Simulation summary

Crystal	Symmetry	Case	Theory	Remark	Result
orthorhombic Co3RhCu4Al8 intermetallic	Imm2	-	HSE06	doubtful: it includes the strain energy of another functional's geometry	formation energy -0.43 eV atom⁻¹
tetragonal magnesium vanadium zinc oxide Mg6VZnO8	P4/mmm	-	r2SCAN	-	maximum local spin moment 2.365 μB
rhombohedral magnesium vanadium hafnium oxide MgV2HfO6	R3	neutral vacancy on the vanadium sublattice (v_V) (site 1 of 2), 40-atom cell, from the pure elements	r2SCAN	-	formation energy 2.97 eV
Y2ScAu	Imm2	(100) surface, 10.7 Å film	PET-OMAD-S (machine-learned potential)	-	surface energy per unit area 1.20 J/m^2
Ti2PtNi2	-	(100) film, about 10 Å thick (on the ordered crystal's own axes), with Co for the outermost Ni	PBEsol	-	average nearest-neighbor distance 2.447 angstrom; vertical distance between the top and bottom atoms 8.648 angstrom; distance from a substituted site to the nearest host atom in the film 2.409 angstrom
tetragonal Sc2RuZn2 intermetallic	I4/mmm	-	PBEsol	-	volume per atom 16.5 A^3/atom
K2TlInO4	P2/m	Sn substituting for In, 1 in 4	PBEsol	-	calculated widest DOS gap near the Fermi level EF 1.209 eV; calculated E_LUMO − E_HOMO 0.000 eV
Pd2In3	P-3m1	Li substituting for In (6-fold site), 1 in 18	HSE06	doubtful	density of electronic states g(E) within roughly 0.4 eV on either side of the Fermi level 0.237 states/eV per atom
monoclinic TiAsS4	P2/m	-	r2SCAN+D3(BJ)	-	mean layer spacing 5.736 angstrom
tetragonal VPt intermetallic	P4/mmm	-	MACE-MPA-0 (machine-learned potential)	-	formation energy -0.56 eV atom⁻¹
Mn3Fe	I4/mmm	(100) surface, 3.5 Å film	HSE06	-	calculated energy band gap 0.00 eV
tetragonal Ti2Pd2InBi intermetallic	I-42d	(110) slab, 4.4 Å film	SevenNet-0+D3(BJ) (machine-learned potential)	-	surface energy per unit area 1.27 J/m^2